{"formula": "aqueous Si–N bond breaking in Si(NH2)F2–NHSiH3 (model cluster for silicon nitride) by the HO2⁻ ion without breaking its O–O bond", "case": "3 further explicit waters, etchant at 1 mol/L, associative path", "xc": "ωB97M-V/SMD//B3LYP-D4", "remark": "this method missed its lab check; the change with temperature is unreliable; ωB97M-V's Si-N barriers are far below those from measured etch rates", "maximum Gibbs energy rise from the reactants or any minimum to a later transition state at 80 °C [kJ/mol]": 40.9, "decadic logarithm of the Eyring–Polanyi rate per bond in s⁻¹ at 80 °C with etchant at 1 mol dm⁻³": 6.8}